Computed values

## TiNb2Cu (P4mm)
r²SCAN results
volume: 16.2 Å³ per atom